HfZrPtSe6 (space group P3m1), +2.25% shear strain between [11-20] and [1-100] by r2SCAN+D3(BJ) (remark: without LO-TO splitting) -> highest optical phonon frequency at Γ 268 cm-1
CsAuSe (space group Cmcm, orthorhombic) by GGA-PBEsol (remark: without LO-TO splitting) -> highest optical phonon frequency at Γ 234 cm-1
InGa2AlP4 (space group P3m1, trigonal) by GFN1-xTB (tight binding) (remark: without LO-TO splitting) -> highest optical phonon frequency at Γ 388 cm-1
ZrCoNiZn (space group F-43m, cubic) by PET-OMat-S (machine-learned potential) (remark: without LO-TO splitting) -> highest optical phonon frequency at Γ 222 cm-1